Simulation summary

Compound & Symmetry & System & Method & Remark & Result \\
\hline
hydrolysis of Si(GeH3)3–OH (a cluster mimicking SiGe) at the Si–O bond promoted by H3PO4(aq) & - & 3 extra explicit H2O, [etchant] = 1 M, associative pathway & ωB97M-V/SMD//B3LYP-D4 & this method missed its lab check & electronic energy of the reactant complex relative to the isolated reactants -49.1 kJ mol⁻¹; electronic energy of the first transition state (Si–O bond formation with 2 hydrogen transfers) with respect to the isolated reactants 16.4 kJ mol⁻¹; electronic energy of the adduct intermediate relative to the separated reactants 7.7 kJ mol⁻¹; second-transition-state electronic energy ΔE measured from the isolated reactants (Si–O bond scission accompanied by 2 H transfers) 10.8 kJ mol⁻¹; electronic energy of the exit-channel complex relative to the separated-reactant asymptote -40.6 kJ mol⁻¹ \\
splitting of surface-bound WCl6 into adsorbed WCl5 and one chlorine adatom on the silicon-terminated (112) face of tetragonal WSi2 precovered with 18.5 tungsten atoms per square nanometer & - & cell cross-section 1.24 nm^2 & harmonic transition-state theory on RPBE//rev-vdW-DF2 & an adsorbed state may be short-lived; it may split as it lands; the layer is metastable; only an estimate, as no saddle converged & log10 of the forward rate constant in s⁻¹ at 200 °C 11.5; log10 of the forward rate constant in s⁻¹ at 300 °C 11.6; log10 of the forward rate constant in s⁻¹ at 400 °C 11.7; log10 of the reverse reaction rate per site in s⁻¹ at unit coverages and 300 °C -24.3 \\
neutral complex [Ga(NO3)3(H2O)3] in water & - & octahedral, singlet, ligand bound by 3 O; ligand, in any protonation state: nitrate & ωB97M-V/SMD//B3LYP-D4 with no outer waters & - & WBO_min(Ga–O_ligand) 0.41; maximal Wiberg bond index from Ga to a ligand O atom 0.43; Ga–O(H2O) WBI 0.40 \\
non-crystalline InGaZnO4 with an adsorbate-free surface & - & reaction TiCl4 → TiCl3* + Cl* (dissociative adsorption), slab area 1.16 nm² per cell & r²SCAN+rVV10 & this method missed its lab check on barriers; a lower path may exist; one patch of a glass that a learned potential made & reaction barrier with respect to the adsorbed initial state 0.39 eV; E(TS) − E(separated reactants) -2.83 eV; reverse activation energy 0.37 eV \\
substitutionally doped 2H-WS2 (P63/mmc, Cl on S, site fraction 6.25%, N_Cl = 2.3×10²¹ cm⁻³) & - & bulk layered crystal, periodic neutral dopants, undoped r2SCAN+rVV10 lattice, site symmetry 3m, no SOC & HSE06 on r²SCAN+rVV10 geometries & not checked against measurements & calculated Eg (undoped host) 1.576 eV \\
SiC & F-43m & Mo substituting for Si at the C core of a 90° Shockley partial, Burgers vector 1/6⟨112⟩, line along ⟨110⟩, glide plane (111), core structure: glide set, with the double-period reconstruction, one defect per 12.3 Å of line & r2SCAN & this method missed its lab check in Si & defect–dislocation binding energy at EF = EV + 0.52 eV, positive for attraction 1.32 eV; defect–dislocation binding energy at EF = EV + 1.72 eV, positive for attraction 1.86 eV \\
Li_Zr substitutional defect in amorphous Ni50Zr50 & - & mean value over the sites sampled & RPBE on r²SCAN geometries & not checked against measurements; a learned potential made the glass; only 1 site gave a value; sites were chosen for an easy hop of the host's atom & binding energy with an adjacent zirconium vacancy, positive when binding is favorable -0.10 eV; hopping barrier to a neighbouring vacant Zr site 0.13 eV \\
amorphous In-Ga-Zn oxide (In:Ga:Zn = 2:1:3) & - & O atom (bonded to 2 In and 2 Zn at 2.03 to 2.32 Å), defect-free, quenched sample 6 & LAK on r²SCAN geometries & such values missed their lab check; a learned potential made the glass & ¹⁷O quadrupole coupling constant (C_Q) -2.37 MHz \\
beta-Ga2O3 & C2/m & Be_Ga-Li_Ga pair, charge 0, spin 1/2, on the Ga site with 4 O at a mean 1.84 Å and the Ga site with 4 O at a mean 1.84 Å, about C1 symmetry, nucleus: Ga with 6 O at 1.94 to 2.09 Å, 3.23 Å from the atom with the most spin & HSE06 & the isotropic part lacks core polarization & principal value of A(⁶⁹Ga) closest to zero -18.7 MHz; intermediate-magnitude principal value of the ⁶⁹Ga hyperfine tensor -19.5 MHz; largest-magnitude principal value of the ⁶⁹Ga hyperfine tensor -20.2 MHz \\
monoclinic HfO2 & P21/c & Al on Hf's site next to Ta on Hf's site, charge -1, spin 1/2, about C1 symmetry, nucleus: Ta with 7 O at 2.02 to 2.23 Å, part of the defect and with the most spin & DD-PBE0 on HSE06 geometries & transition-metal guests' couplings missed their lab check; the orbital term is left out, and may be large; the isotropic part lacks core polarization & axial component b of the ¹⁸¹Ta hyperfine tensor (A∥ = A_iso + 2b) 77.4 MHz \\
Cl_i near the a-HfO2/a-In3GaZn2O8 interface & - & 0.3 Å deep in a-In3GaZn2O8 from interface 2, 1 O + 1 Zn bonded in charge state +1, 2 Hf + 1 Zn bonded in charge state -1 & HSE06 & one site in one model; a metastable level; the glass itself may hold the carrier; includes a wider rearrangement of the stack; the defect moves or rebonds away from this site; not converged with the cell's size; this method missed its lab check; includes rebonding & unrelaxed trap level (0 → -1, initial-state geometry) above the valence band top of amorphous In3GaZn2O8 2.98 eV; relaxation energy after the vertical transition from charge 0 to -1 2.14 eV; configuration coordinate displacement ΔQ for the 0/-1 transition 20.2 amu^½ Å \\
a Si vacancy near the interface of SiO2 on Si(111) & - & 0.7 Å into the Si from interface 2, at a site bonded to 1 O + 3 Si & r2SCAN & one site in one model; not converged with the cell's size; the same calculation in HSE06 missed its lab check & ε(0/-1) − E_VBM, Si 0.66 eV \\
amorphous oxide of Ga and Zn in the atomic ratio 2:1 & - & Zn atom (bonded to 4 O; 3.15 Å from the defect) at an O vacancy (charge 0; the missing O was bonded to 2 Ga and 1 Zn; nearest metals Ga at 1.5 Å, Ga at 1.6 Å, Zn at 2.4 Å, Zn at 3.1 Å and Ga at 3.2 Å) & LAK on r²SCAN geometries & such values missed their lab check; a learned potential made the glass & ⁶⁷Zn quadrupole coupling constant (C_Q) -26.6 MHz \\
surface reaction AlI3(ads) → AlI2(ads) + I(ads) on Al/Ir-terminated IrAl(110) initially covered with CH2CHCH2 at 2.9 per nm² & - & cell cross-section 1.02 nm^2 & harmonic transition-state theory on optB88-vdW//rev-vdW-DF2 & the same calculation in rev-vdW-DF2 missed its lab check on clean surfaces' barriers; the saddle has no imaginary mode on a rigid slab; may be too fast, as any rise to the separated fragments isn't counted & log10 of the forward rate constant in s⁻¹ at 200 °C 9.5; log10 of the forward rate constant in s⁻¹ at 300 °C 10.1; log10 of the forward rate constant in s⁻¹ at 400 °C 10.5; log10 γ (reaction probability per gas-phase collision with the surface, no blocking by the layer, 300 °C) 0.0 \\
*HCOOH → *COOH + *H on PF3*-precovered Mo(110), 3.6 PF3* nm⁻² & - & cell cross-section 1.12 nm^2 & harmonic transition-state theory on rev-vdW-DF2 & this method missed its lab check on clean surfaces' barriers & log10 of the forward rate constant in s⁻¹ at 200 °C 10.4; log10 of the forward rate constant in s⁻¹ at 300 °C 11.0; log10 of the forward rate constant in s⁻¹ at 400 °C 11.5; log10 of the reverse reaction rate per site in s⁻¹ at unit coverages and 300 °C 5.7 \\
the reactant complex of the gas-phase protolysis MoCp2Cl2 + CH3OH → Mo(CH3O)CpCl2 + CpH & - & singlet & ωB97X-D3(BJ) & - & Mo–C distance (bond broken in the reaction) 2.25 Å; Mayer bond order (MBO) of the Mo–C bond cleaved during the reaction 2.58; H–O distance (bond broken in the reaction) 0.98 Å; Mayer bond order (MBO) of the H–O bond cleaved during the reaction 0.91; molybdenum–oxygen distance for the bond that the reaction forms 3.80 Å; Mayer bond index of the Mo-O bond that the reaction creates 0.00 \\
freestanding (110)-oriented rutile TiO2 (P42/mnm) film 6 cation layers thick & - & 2×1 cell, bare, 1 Hf_Ti per 38 Å² cell, dopants in the second cation layer & r²SCAN+rVV10 & not checked against measurements & average bond-vector distortion on doping, cation layer 1 counted from the dopant side 0.03 Å; average bond-vector distortion on doping, cation layer 2 counted from the dopant side 0.07 Å; average bond-vector distortion on doping, cation layer 3 counted from the dopant side 0.02 Å; average bond-vector distortion on doping, cation layer 4 counted from the dopant side 0.01 Å; average bond-vector distortion on doping, cation layer 5 counted from the dopant side 0.00 Å; average bond-vector distortion on doping, cation layer 6 counted from the dopant side 0.00 Å \\
amorphous oxide of In and Ga in the atomic ratio 1:5 & - & Ga atom (bonded to 5 O; to 4 O without the defect; 2.69 Å from the defect) at interstitial H (charge -1; as a hydroxyl; nearest metals Ga at 2.3 Å, Ga at 2.5 Å, Ga at 2.6 Å, Ga at 2.7 Å and Ga at 2.7 Å) & r2SCAN & not checked against measurements; a learned potential made the glass; metals trap two of the electrons, and in HSE06 such forms are almost never as stable as charge +1; includes a lasting rearrangement of the glass; without the cell's charged background, about 0.2 eV higher per unit of positive charge; with the core hole its sign may differ & initial-state ΔBE(Ga 1s) vs. the Ga mean in the defect-free film -0.47 eV; initial-state chemical shift of the Ga 1s XPS binding energy from the same atom's defect-free value -0.44 eV \\
amorphous In2O3 & - & O atom (bonded to 4 In at 2.05 to 2.57 Å), defect-free, quenched sample 6 & r²SCAN with semicore states & such values missed their lab check; a learned potential made the glass & ¹⁷O quadrupole coupling constant (C_Q) 3.07 MHz \\
amorphous SiO2 surface with 4.1 OH groups per nm² & - & band of the Si-O stretch of OH bonded to Si (one mode per cell) at the reacting site after the step O-H* + (O)2Hf(NEtMe)2* → (O)3Hf(NEtMe)* + HNEtMe (earlier: Hf(NEtMe)4 binds at O-H and loses NEtMe as HNEtMe, then the grafted group loses NEtMe as HNEtMe to another O-H), supercell cross-section 1.5 nm² & r²SCAN+rVV10 & not checked against measurements; one small patch, and a learned potential made the glass; the product may have lower forms & IR intensity per cell with the field normal to the surface 15 km/mol \\
N_O defect near the interface between amorphous SiO2 and the amorphous InGaZnO4 beneath it & - & 1.3 Å from interface 1 on the amorphous InGaZnO4 side & HSE06 & one site in one model; a metastable level; the glass itself may hold the carrier; includes a wider rearrangement of the stack; a lower state of another sort isn't counted; an unsure charge correction; this method missed its lab check & E(+5/+4) − EV, with EV of amorphous InGaZnO4 2.00 eV \\
the reaction Si2H6* + Cl* → SiH3SiH2* + HCl* on Si/Ti-terminated C54-TiSi2(131) (axes a < b < c) & - & - & harmonic transition-state theory on RPBE//rev-vdW-DF2 & only an estimate, as no saddle converged; a reactant or product has no intact minimum & log10 k_fwd (s⁻¹ per site, unit coverages) at 200 °C -9.6; log10 k_fwd (s⁻¹ per site, unit coverages) at 300 °C -5.6; log10 k_fwd (s⁻¹ per site, unit coverages) at 400 °C -2.7 \\
clean AlN(10-10) & - & ordered monolayer of the phosphonic acid C11H23O3P (R-PO(OH)2 → RPO3H* + H*, R = undec-10-enyl, H* on a surface anion), areal density 4.32 nm⁻², 2-molecule supercell & optB88-vdW on rev-vdW-DF2 geometries & this kind of calculation missed its lab check; such changes were mostly too negative; protons moved, so the layer isn't quite the equation's product; the molecules pull a cation off the surface, and may etch it & change in work function after coating, taken as the vacuum-level step with band bending neglected -0.98 eV \\
the aqueous cleavage of the Ge-Ge bond of GeH2(GeH3)-GeH3 (a cluster model of germanium) by water & - & 2 further explicit waters, in pure water, direct path with no adduct & B3LYP-D4/C-PCM & this method missed its lab check; ωB97M-V's barriers for Ge and SiGe are far above those from measured etch rates & ΔG(lower → upper point) at T = 25 °C using the barrier-determining pair from ωB97M-V 180.5 kJ mol⁻¹ \\